Calculated properties

rutile-phase GeO₂ (space group P42/mnm) with 6.25% of the Ge atoms replaced by Si (2.2×10²¹ cm⁻³), periodically doped with neutral impurities, r2SCAN cell parameters from before doping, excluding SOC by TASK on r²SCAN geometries (remark: not checked against measurements) => conduction-band velocity normalised to the undoped value, after correction for supercell folding, at the energy to which one electron per dopant would fill the band 0.99, unfolded CB spectral weight at E_F assuming 1 e⁻ per dopant 97 %, Si character of the conduction band at the Fermi level corresponding to one electron per dopant 0.8 %, host CB weight on the substitution site before doping (at E_F for one electron per dopant) 3.5 %
H-decorated V_Ga near the Al₂SiO₅/GaN(0001) interface, 3.5 Å deep in GaN, interface 1, Ga-face (0001) GaN/Al₂SiO₅ by hybrid DFT (HSE06) (remark: one site in one model; the defect moves or rebonds away from this site) => spin-only total magnetic moment of the supercell, charge state +4 0.00 μ_B, distance from the H atom to its nearest bonded neighbor, N, in the +4 charge state 1.011 Å, IAO charge of the H atom, charge state +4 0.29 e
TaO(OH)₂-OTaO(OH)₂ + 2 HF reaction (aqueous, Ta-O cleavage, Ta₂O₅ cluster model), 3 extra explicit H2O, [preassociated etchant] = 1 M, via initial coordination of the entering group to the metal by ωB97M-V/SMD//B3LYP-D4 (remark: this method missed its lab check; the change with temperature is unreliable; rough, as its top isn't a saddle; the metal has fewer neighbors than in many solids, so may react far more easily than its film; the metal may hold too few waters; ωB97M-V's barriers on metals are below measured ones; forms with a further bridge, which can be much lower, were left out) => log₁₀(k_TST/s⁻¹) per bond (80 °C, [preassociated etchant] = 1 M) 2.5
non-crystalline In–Ga–Zn oxide with [In]:[Ga]:[Zn] = 2:3:1, Zn atom (bonded to 4 O; 3.01 Å from the defect) at an O vacancy with one H 2.9 Å away (charge -1; as H on metal; the missing O was bonded to 1 In and 2 Ga; the metals nearest to the vacant site are Ga at 1.4 Å, Ga at 1.6 Å, In at 2.2 Å, Ga at 2.8 Å and Ga at 3.5 Å) by DFT (r2SCAN) (remark: such values missed their lab check; a learned potential made the glass; metals trap two of the electrons, and in HSE06 such forms are almost never as stable as charge +1) => C_Q(⁶⁷Zn) -26.5 MHz, η_Q 0.63
MoOCl₄* → MoOCl₃* + Cl* on Mo(110) precovered with 14.3 Al/nm², surface cell area 1.12 nm² by optB88-vdW//rev-vdW-DF2 (remark: the same calculation in rev-vdW-DF2 missed its lab check on clean surfaces' barriers; the clean surface's value is doubtful) => coverage-induced shift of the transition-state energy from its clean-surface value, both relative to the gas phase 1.90 eV
indium phosphide, O-O pair (O_P–O_P), charge 0, C2v symmetry, local vibrational mode: the 3rd highest of 5, shared by the defect's O and O by DFT (r2SCAN) (remark: less sure, as it changed much with one k-point) => proportion of the vibrational mode's kinetic energy carried by one atom of the defect's oxygen pair 0.47, fraction of the mode's kinetic energy on the other of the two defect O atoms 0.38, angle of the mode eigenvector to a ⟨110⟩ axis at one of the defect's two oxygen atoms 0 degrees
Cl-doped ZnTe (F-43m, 6.25% of Te sites substituted, 1.1×10²¹ cm⁻³), ordered neutral dopants, r2SCAN+rVV10 lattice parameters of the pristine host, spin-orbit coupling neglected by TASK on r²SCAN geometries (remark: not checked against measurements) => free-electron count per dopant 1
amorphous In-Ga oxide (In:Ga = 1:5), O atom (bonded to 3 Ga; 3.12 Å from the defect) at an O vacancy (charge 0; the missing O was bonded to 3 Ga; nearest metals Ga at 1.5 Å, Ga at 1.6 Å, Ga at 2.1 Å, Ga at 3.3 Å and Ga at 3.4 Å) by DFT (r2SCAN) (remark: not checked against measurements; a learned potential made the glass; with the core hole its sign may differ) => O 1s BE shift (initial state only) vs. mean O BE of the defect-free film -0.03 eV, change in the atom's initial-state O 1s binding energy on introducing the defect 0.03 eV
reaction Ir(CH2CHCHCH2)(Cp)* + O* → Ir(CH2CHCCH2)(Cp)* + OH* on Ir(111) precovered with 7.4 O per nm², surface cell area 1.61 nm² by optB88-vdW//rev-vdW-DF2 (remark: the same calculation in rev-vdW-DF2 missed its lab check on clean surfaces' barriers; the barrier may be too high, as the path starts above the reactants' lowest state; a lower path, on which other bonds change too, may exist) => E_act vs. separately adsorbed reactants 1.63 eV
m-hafnium oxide, Zr-N pair (Zr_Hf–N_O), charge 0, spin 1/2, on the O site with 3 Hf at a mean 2.08 Å, about C1 symmetry, nucleus: Zr with 6 O at 2.04 to 2.25 Å and 1 N at 2.19 Å, part of the defect, 2.19 Å from the atom with the most spin by hybrid DFT (HSE06) (remark: this charge is never the stable one; the isotropic part is numerically unsure by about 3 MHz; the isotropic part lacks core polarization) => ⁹¹Zr hyperfine interaction tensor eigenvalue closest to zero 8.88 MHz, A(⁹¹Zr) principal value (middle in magnitude) 9.97 MHz, largest-magnitude principal value of the ⁹¹Zr hyperfine tensor 11.1 MHz
single Hf adatom at an A step (with a square microfacet) of Rh(111) by transition-state theory on PBEsol (remark: the same calculation in r2SCAN+rVV10 missed its lab check on barriers; the prefactor is assumed, and may be tenfold off) => interlayer mass-transport rate per path, exchange mechanism, downward, at 25 °C 200000 s⁻¹, interlayer mass-transport rate per path, exchange mechanism, downward, at 100 °C 5e+06 s⁻¹, interlayer mass-transport rate per path, exchange mechanism, downward, at 250 °C 2e+08 s⁻¹, interlayer mass-transport rate per path, exchange mechanism, downward, at 400 °C 1.5e+09 s⁻¹
hexagonal AlTa₂C in P6₃/mmc, substitutional Sb on the C site (Sb_C) by optB86b-vdW on r²SCAN geometries (remark: not checked against measurements) => heat of solution of antimony (references: bulk Sb, diamond-phase carbon) 8.73 eV
clean Al(111), ordered monolayer of the carboxylic acid C11H5F17O2 (R-COOH → RCOO* + ½ H2, R = 1H,1H,2H,2H-perfluorodecyl), molecular coverage 3.63 nm⁻², 1 per periodic cell by rev-vdW-DF2 (remark: this kind of calculation missed its lab check; such changes were mostly too negative; a thicker slab binds a little more weakly) => Φ_coated − Φ_uncoated 0.44 eV
amorphous In-Ga oxide (In:Ga = 2:1), In atom (neighbours O at 1.99, 2.20, 2.21 and 2.59 Å; H at 2.07 Å; nearest metal Ga at 3.02 Å; 1.75 Å from the defect) with the most spin in its sphere at an O vacancy holding one H (charge 0; as H on metal; the missing O was bonded to 2 In and 2 Ga; nearest metals In at 1.8 Å, Ga at 2.1 Å, In at 2.5 Å, Ga at 2.9 Å and In at 3.0 Å) by HSE06 on r²SCAN geometries (remark: not checked against measurements; a learned potential made the glass; it may ionize in a larger cell; this method's Ga and In couplings were 30 to 70% too small in two measured radicals; the isotropic part lacks core polarization; this form is never the stable one in HSE06) => isotropic hyperfine constant A_iso of ¹¹⁵In 3315 MHz, ¹¹⁵In HFCC (smallest-magnitude principal component) 3233 MHz, ¹¹⁵In hyperfine coupling tensor principal component (intermediate in magnitude) 3236 MHz, ¹¹⁵In hyperfine coupling tensor principal component (largest in magnitude) 3475 MHz
non-crystalline In–Ga–Zn oxide with [In]:[Ga]:[Zn] = 2:1:3, O atom (bonded to 4 Zn; 3.02 Å from the defect) at an O vacancy holding one H (charge +1; as H on metal; the missing O was bonded to 1 In, 1 Ga and 2 Zn; nearest metals Zn at 1.8 Å, Zn at 1.9 Å, In at 2.2 Å, Ga at 2.3 Å and Zn at 3.4 Å) by HSE06 on r²SCAN geometries (remark: such values missed their lab check; a learned potential made the glass) => ¹⁷O NMR quadrupolar coupling parameter C_Q -2.43 MHz
magnesium oxide, substitutional As on the Mg site (As_Mg), uncharged, spin moment 1 μ_B per defect, 1e20 defects per cm³ by PBEsol (partly with r²SCAN force constants) + T-matrix and Boltzmann transport (remark: the same calculation in r2SCAN missed its lab check; leaves out scattering by the defect's spin or reorientation) => κ_L at 200 K 49.2 W/(m·K), κ_L at 400 K 28.4 W/(m·K), κ_L at 600 K 19.3 W/(m·K)
(100) HfF₄ surface, reaction Hf* + 4 F* + 2 iPrOH(g) → Hf vacancy + HfF2(OiPr)2(g) + 2 HF(g) at a top Hf atom (originally bonded to 6 F), 1.52 nm² surface cell by ωB97M-V//r²SCAN+rVV10 (remark: r2SCAN+rVV10 missed its lab check on which materials etch) => overall reaction energy, normalized per atom removed 4.37 eV
acetic acid-aided breaking of the Si-N bond in Si(OH)₃-N(SiH₃)₂, a cluster representing silicon nitride, by water in aqueous solution, 3 additional explicit H₂O, etchant at 1 mol L⁻¹, associative reaction path by r²SCAN-D4/SMD//B3LYP-D4 (remark: this method missed its lab check; in ωB97M-V/SMD it lies below a neighboring minimum, so is no barrier from that side) => Gibbs free energy of TS2 (Si–N bond cleavage with H transfer) relative to the separated reactants at 25 °C 39.3 kJ mol⁻¹
alpha-quartz germanium dioxide, diffusion of interstitial Sn, path: the lowest for long-range travel along one line, charge +4 by hybrid DFT (HSE06) (remark: depends on the cell's size; not checked against measurements) => E_m 0.85 eV
Si-terminated hexagonal MoSi₂(101̄1) with subsurface interstitial P, 1.4 P nm⁻², minimum-energy subsurface site no deeper than 2.15 Å by rev-vdW-DF2 (remark: a host atom moved far off its site; metastable, as a structure with a displaced host atom lies over 1 eV lower) => maximum host-atom displacement 1.36 Å, host-lattice strain energy 3.96 eV
B on Ta's site in amorphous TaB2, mean over sites by PBEsol on r²SCAN geometries (remark: not checked against measurements; a learned potential made the glass; some hops differ from the host atom's; only 2 sites gave a value; sites were chosen for an easy hop of the host's atom) => vacancy-mechanism activation energy referenced to Ta self-diffusion, ΔE_m − E_b with E_b positive for attraction -2.16 eV
Te-doped BAs (F-43m, 3.12% of As sites substituted, 1.1×10²¹ cm⁻³), periodic dopants in the neutral charge state, lattice vectors of the r2SCAN-relaxed undoped host by DFT (r2SCAN) (remark: the same calculation in HSE06 missed its lab check) => spin–orbit coupling (SOC) correction to the optical mass for rigid-band filling of the pure host to the same electron density 0.0 %
initially bare TiN(100), then modified (N replaced by 3 F: 2.8 per nm²), recoil ejection of TiF4 from the surface, kick along the outward normal to the group TiF4 as a whole with ligands that it shared with its neighbours, which has 1 Ti-N and 4 F-Ti bonds to the surface and whose Ti lies 0.20 Å below the highest atom, 0.71 nm² cell at 0 K by RPBE on r²SCAN geometries (remark: not checked against measurements) => unrelaxed removal energy of neutral TiF₄ (all atoms fixed) 6.15 eV
AlN(10-10), with one OH on each top Al and one H on each top N, reaction O-H* + InMe3 → O-InMe2* + CH4 (first ligand exchange), 0.93 nm² cell by transition-state theory on ωB97M-V//r²SCAN+rVV10 (remark: r2SCAN+rVV10 missed its lab check on barriers) => log10 of the gas-surface reaction rate in s⁻¹ per free site at a reactant gas pressure of 1 Torr and 100 °C 2.9, log10 of the gas-surface reaction rate in s⁻¹ per free site at a reactant gas pressure of 1 Torr and 200 °C 2.1, log10 of the gas-surface reaction rate in s⁻¹ per free site at a reactant gas pressure of 1 Torr and 300 °C 1.7, log10 of the gas-surface reaction rate in s⁻¹ per free site at a reactant gas pressure of 1 Torr and 400 °C 1.3, log10 of the rate coefficient in s⁻¹ for crossing the barrier out of the adsorbed state at 100 °C 4.2, log10 of the rate coefficient in s⁻¹ for crossing the barrier out of the adsorbed state at 200 °C 6.1